Simulation summary

DFT (LDA) predicts that 1L GeSe (SnS-type) with a neutral 180° domain wall (at +2% strain along the armchair axis with the other axis held, started on a row with an upper metal, two walls per 6 cells) (remark: not checked against measurements; the wall may be at a saddle, and functionals differ widely) has a wall energy (negative if stripes are preferred) of 38.01 meV/Å and a peak polar displacement between the walls as a share of the uniform layer's of 0.40.

r²SCAN+rVV10 gives an uncharged 180° domain wall in an NbOI2-type monolayer of NbOFCl (Cl and F on alternate bridges, with the metals paired across Cl) (started between two pairs of chains, two walls per 4 cells) (remark: not checked against measurements; the wall may be at a saddle, and functionals differ widely) a wall energy (negative if stripes are preferred) of -2.70 meV/Å, a wall width (from the steepest gradient between rows) of 3.1 Å and a peak polar displacement between the walls as a share of the uniform layer's of 1.08.

r²SCAN+rVV10 predicts that an uncharged 180° domain wall in an SnS-type monolayer of SnGeSe2 (Ge and Se above, Sn and Se below) (wall initially centred on an upper-metal row, two walls per 6-cell supercell) (remark: not checked against measurements; the wall may be at a saddle, and functionals differ widely) has a wall energy (negative if stripes are preferred) of 117.32 meV/Å and a peak polar displacement between the walls as a share of the uniform layer's of 1.08.

r²SCAN+rVV10 gives an uncharged 180° domain wall in an SnS-type monolayer of PbGeSe2 (Ge and Se above, Pb and Se below) (relaxation started from a wall between two rows, 6 cells per pair of walls) (remark: not checked against measurements; the wall may be at a saddle, and functionals differ widely) a wall energy (negative if stripes are preferred) of 61.36 meV/Å and a peak polar displacement between the walls as a share of the uniform layer's of 1.05.

r²SCAN+rVV10 gives an uncharged 180° domain wall in an SnS-type monolayer of PbSnS2 (Sn and S above, Pb and S below) (relaxation started from a wall between two rows, 10 cells per pair of walls) (remark: not checked against measurements; the wall may be at a saddle, and functionals differ widely) a wall energy (negative if stripes are preferred) of 20.48 meV/Å, a wall width (from the steepest gradient between rows) of 7.2 Å and a peak polar displacement between the walls as a share of the uniform layer's of 1.